{"formula": "BiBaS2F", "sg": "P4/nmm", "xc": "r²SCAN", "hole eff. mass (directional harmonic avg.) [m_e]": 0.648}
{"formula": "ScPb2NbO6", "sg": "Pmm2", "case": "-0.8% uniaxial strain along [010]", "xc": "r²SCAN", "remark": "doubtful", "hole eff. mass (directional harmonic avg.) [m_e]": 0.589}
{"formula": "NaAs", "sg": "P212121", "case": "under an applied pressure of 1 GPa", "xc": "TPSS", "hole eff. mass (directional harmonic avg.) [m_e]": 0.635}
{"formula": "β-Si3N4", "sg": "P63/m", "case": "at 10 GPa", "xc": "GGA-PBEsol", "hole eff. mass (directional harmonic avg.) [m_e]": 0.983}
{"formula": "Hf5S2Se8", "sg": "P-3m1", "xc": "PBE+D3(BJ)", "remark": "doubtful: the gap is so narrow that the bands may be inverted", "hole eff. mass (directional harmonic avg.) [m_e]": 0.260}
{"formula": "trigonal lithium hexafluorozirconate", "case": "under biaxial strain of +0.5% in the (0001) plane", "xc": "LDA", "remark": "doubtful", "hole eff. mass (directional harmonic avg.) [m_e]": 2.117}
{"formula": "Al4P3As", "sg": "Cm", "xc": "RPBE+D3", "hole eff. mass (directional harmonic avg.) [m_e]": 0.328}
{"formula": "BiCd2AsS6", "sg": "P-31c", "xc": "GGA-PBE", "remark": "doubtful: the gap is so narrow that the bands may be inverted", "hole eff. mass (directional harmonic avg.) [m_e]": 0.792}
{"formula": "Al4InN5", "sg": "R-3m", "case": "under biaxial strain of -2.25% in the (0001) plane", "xc": "mBJ", "hole eff. mass (directional harmonic avg.) [m_e]": 0.711}
{"formula": "GeSiS4", "sg": "I-4", "case": "under biaxial strain of +2% in the (001) plane", "xc": "GGA-PBEsol", "remark": "doubtful", "hole eff. mass (directional harmonic avg.) [m_e]": 1.140}
{"formula": "SiGe5N8", "sg": "Pm", "case": "ε_[001] = +0.75%, uniaxial", "xc": "GGA-PBEsol", "remark": "doubtful", "hole eff. mass (directional harmonic avg.) [m_e]": 5.187}
{"formula": "Zn2CdMg2O5", "sg": "R3m", "case": "+2.25% biaxial strain parallel to (10-10), zero out-of-plane strain", "xc": "GGA-PBE", "hole eff. mass (directional harmonic avg.) [m_e]": 0.583, "energy relative to the unstrained structure [meV atom⁻¹]": 10.08, "average in-plane stress (tensile positive) [GPa]": 5.480}
{"formula": "InSc4N5", "sg": "I4/mmm", "case": "+1.5% biaxial strain parallel to (001), zero out-of-plane strain", "xc": "GGA-PBE", "remark": "doubtful: the gap is so narrow that the bands may be inverted", "hole eff. mass (directional harmonic avg.) [m_e]": 0.361}
{"formula": "SnMgSi2O7", "sg": "C2", "case": "+3.38% shear, axes [001] and [010]", "xc": "GGA-PBE", "remark": "doubtful", "hole eff. mass (directional harmonic avg.) [m_e]": 2.381}
{"formula": "GaS", "case": "sheet", "xc": "RPBE", "hole eff. mass (directional harmonic avg.) [m_e]": 3.132}
{"formula": "Sc2LuLaO6", "sg": "R32", "xc": "GGA-PBEsol", "hole eff. mass (directional harmonic avg.) [m_e]": 0.805}